First-principles data

Within GGA-PBEsol, BeZn₃SeTe₃ (Pmm2) is found to have a static dielectric constant of 11.

CClN (Pmmn) was studied in HSE06+D3, where its calculated smallest direct gap equals 7.439 eV.

TiTe3 (P21/m) (at 8 GPa) was studied in LDA, where its volume equals 23 Å³ per atom.

Within SCAN+rVV10, Ga₂At₃ (I4₁/amd) (-0.75% (110) biaxial strain) is found to have an energy relative to the unstrained cell of 0.800 meV/atom and a mean in-plane stress, positive in tension of -0.183 GPa.